When RuMg3O4 (I-43m) is calculated with r²SCAN, the net moment is 0.00 μB per atom.

When Ti27N28 (P-3m1) is calculated with r²SCAN, the net moment is 0.00 μB per atom.

We ran r2SCAN+rVV10 on Rb2AsI5 (I4mm) and found that its net moment is 0.00 μB per atom.

We ran r²SCAN on Pm31CaN31S (I4mm) (remark: 4f moments left out) and found that its net moment is 0.00 μB per atom.

When Tl2WO4 (thallium(I) tungstate) (P-3m1) is calculated with r²SCAN, the net moment is 0.00 μB per atom.

When AgBa4NaAs2Te2 (Pmmn) is calculated with r2SCAN+rVV10, the net moment is 0.00 μB per atom.

When NaSc7HfTiN10 (R3m) is calculated with LDA, the net moment is 0.00 μB per atom.

When SnMnSb2 (I-42d) is calculated with r2SCAN+rVV10, the net moment is 0.00 μB per atom.

We ran r2SCAN+rVV10 on Sr4C27O6 (P321) and found that its net moment is 0.00 μB per atom.

When V5Ti3O16 (Cm) is calculated with r2SCAN+U, the net moment is 0.21 μB per atom.

When Ta4NiMgO12 (Cmmm) is calculated with PBE0, the net moment is 0.00 μB per atom.

When GaFe2Mn3Ge2 (Cmcm) is calculated with r²SCAN, the net moment is 1.83 μB per atom.

When IrSr3O6 (Fddd) is calculated with r2SCAN+rVV10, the net moment is 0.00 μB per atom.

When Ta7MoN8 (P-6m2) is calculated with r²SCAN, the net moment is 0.00 μB per atom.

When SnKOF3 (Pnma) is calculated with HSE06, the net moment is 0.00 μB per atom.

When KLaS2 (R-3m) is calculated with r2SCAN+rVV10, the net moment is 0.00 μB per atom.

When Ir2KO4 (Pmmn) is calculated with r²SCAN (remark: the magnetic order is undecided), the net moment is 0.08 μB per atom.

We ran r2SCAN+rVV10 on Ti4Hf2GaBiO16 (P2/c) and found that its net moment is 0.00 μB per atom.

We ran r²SCAN on BaGe (barium monogermanide) (P21/c) and found that its net moment is 0.00 μB per atom.

We ran r²SCAN on Tc2Zr (Fd-3m) and found that its net moment is 0.00 μB per atom.

When Ruddlesden–Popper Sn2Ba3O7 is calculated with r²SCAN, the net moment is 0.00 μB per atom.

When Ir3Pd2Te9 (Cmcm) is calculated with r²SCAN, the net moment is 0.00 μB per atom.

When SrTl2O2 (P63/mmc) is calculated with rev-vdW-DF2, the net moment is 0.00 μB per atom.

When Co3NdSi2 (P6/mmm) is calculated with r²SCAN (remark: 4f moments left out), the net moment is 0.00 μB per atom.

We ran r²SCAN on Be29La2Si4 (P321) and found that its net moment is 0.00 μB per atom.

When Fe8Co11Ge4 (P-42m) is calculated with r²SCAN, the net moment is 1.78 μB per atom.

We ran HSE06 on GaAlAs2 (Pna21) and found that its net moment is 0.00 μB per atom.

We ran r2SCAN+rVV10 on Nd3AsSe3 (R3c) (remark: 4f moments left out) and found that its net moment is 0.00 μB per atom.

We ran r2SCAN+U+rVV10 on Cs2W2O7 (cesium ditungstate) (P21/c) and found that its net moment is 0.00 μB per atom.

We ran r²SCAN on PbGeO4 (I41/a) and found that its net moment is 0.00 μB per atom.

When InBa2Sb2F (P212121) is calculated with r2SCAN+rVV10, the net moment is 0.00 μB per atom.

We ran r²SCAN on Ta5LaO14 (Pmma) and found that its net moment is 0.00 μB per atom.